[r²SCAN] LaAg(CO3)2 [R3]: density = 4.94 g/cm³, energy above competing phases = 47 meV/atom, cohesive energy = 5.83 eV/atom
[r2SCAN+rVV10] KNaSn [P63/mmc]: density = 3.22 g/cm³, energy above competing phases = 156 meV/atom, cohesive energy = 1.96 eV/atom, states at Fermi level = 0.57 per eV per atom
[r²SCAN] ThHg2 [P6/mmm]: density = 13.97 g/cm³, energy above competing phases = 28 meV/atom, cohesive energy = 2.62 eV/atom, states at Fermi level = 0.64 per eV per atom
[r2SCAN+D4] RhTe3 [Pmma]: density = 7.36 g/cm³, states at Fermi level = 0.333 per eV per atom
[r2SCAN+rVV10] Tl2BaTe2 [R-3m]: density = 6.97 g/cm³, energy above competing phases = 19 meV/atom, cohesive energy = 3.42 eV/atom
[r²SCAN] Ba2Mg2WSb2O12 [C2/m]: density = 5.37 g/cm³, energy above competing phases = 67 meV/atom, cohesive energy = 5.33 eV/atom
[r2SCAN+rVV10] KH2Cl3 [Imm2]: density = 1.84 g/cm³, energy above competing phases = 8 meV/atom, cohesive energy = 2.79 eV/atom
[r2SCAN+rVV10] WOClF [Immm]: density = 6.54 g/cm³, energy above competing phases = 43 meV/atom, cohesive energy = 5.34 eV/atom, states at Fermi level = 0.27 per eV per atom
[r²SCAN] Sm2WSiO8 [I-4]: density = 7.23 g/cm³, energy above competing phases = 6 meV/atom
[r2SCAN+rVV10] K3SbTe3 [R3m]: density = 3.84 g/cm³, cohesive energy = 2.76 eV/atom
[r2SCAN+rVV10] Rb2BiInBr6 [I4/m]: density = 4.24 g/cm³, cohesive energy = 2.85 eV/atom
[r2SCAN+rVV10] TiO(SeO4) [C2/c]: density = 3.82 g/cm³, energy above competing phases = 21 meV/atom, cohesive energy = 4.91 eV/atom
[r2SCAN+rVV10] MgSiTe3 [Fdd2]: density = 4.47 g/cm³, cohesive energy = 3.16 eV/atom
[r²SCAN] SnSbTe [P-3m1]: density = 6.53 g/cm³, cohesive energy = 2.77 eV/atom, states at Fermi level = 0.059 per eV per atom
[r2SCAN+rVV10] NaScSe2 [R-3m]: density = 4.15 g/cm³, energy above competing phases = -143 meV/atom, cohesive energy = 4.54 eV/atom
[r2SCAN+U] Ni4FeO5 [I4/m]: density = 6.58 g/cm³, energy above competing phases = 33 meV/atom
[r²SCAN] Lu2CuS4 [Fd-3m]: density = 5.91 g/cm³, energy above competing phases = 101 meV/atom, cohesive energy = 5.13 eV/atom, states at Fermi level = 0.49 per eV per atom
[r2SCAN+rVV10] La2NF [R-3m]: density = 7.15 g/cm³, energy above competing phases = 43 meV/atom, cohesive energy = 5.87 eV/atom, states at Fermi level = 0.32 per eV per atom
[r2SCAN+rVV10] RbMgHF2 [P63/mmc]: density = 3.59 g/cm³, energy above competing phases = 7 meV/atom, cohesive energy = 3.86 eV/atom
[r2SCAN+rVV10] KLaSiS4 [P21]: density = 3.12 g/cm³, energy above competing phases = -41 meV/atom, cohesive energy = 4.89 eV/atom [experiment: KLaSiS4 (monoclinic): density 3.127 g/cm³ (single crystal, from X-ray cell)]
[r²SCAN] TaTc3C [Pm-3m]: density = 12.03 g/cm³, energy above competing phases = 134 meV/atom, states at Fermi level = 0.66 per eV per atom
[r²SCAN] KInMo2O8 [P-3m1], non-spin-polarized: density = 3.70 g/cm³, cohesive energy = 5.24 eV/atom
[r2SCAN+rVV10] KP [P212121]: density = 2.14 g/cm³, energy above competing phases = -10 meV/atom, cohesive energy = 2.80 eV/atom
[r2SCAN+rVV10] Cs2WTe4 [P21/m]: density = 5.30 g/cm³, cohesive energy = 3.48 eV/atom
[r²SCAN] Cs2Ag2ZrTe4 [P42/mcm]: density = 5.31 g/cm³, energy above competing phases = -49 meV/atom, cohesive energy = 3.39 eV/atom
[r²SCAN] LiBO2 [Pca21]: density = 2.35 g/cm³, energy above competing phases = 46 meV/atom, cohesive energy = 5.88 eV/atom [experiment: LiBO2 (P21/c): density 2.18 g/cm³]
[r²SCAN] SD-Li2PO2N: density = 2.64 g/cm³, energy above competing phases = -7 meV/atom, cohesive energy = 4.89 eV/atom
[r2SCAN+rVV10] zinc-blende Sn0.5Ge0.5: density = 5.59 g/cm³, energy above competing phases = 29 meV/atom, cohesive energy = 3.73 eV/atom, states at Fermi level = 0.00 per eV per atom
[r2SCAN+D4] CH3Cl [Cmc21]: density = 1.45 g/cm³, energy above competing phases = 68 meV/atom
[r²SCAN] LuBeF5 [Pnma]: density = 4.52 g/cm³, cohesive energy = 5.73 eV/atom
[r²SCAN] Lu2N [R-3m]: density = 10.88 g/cm³, cohesive energy = 5.79 eV/atom, states at Fermi level = 0.445 per eV per atom
[r2SCAN+rVV10] CsSrBiCl6 [P312]: density = 3.16 g/cm³, energy above competing phases = 66 meV/atom, cohesive energy = 3.49 eV/atom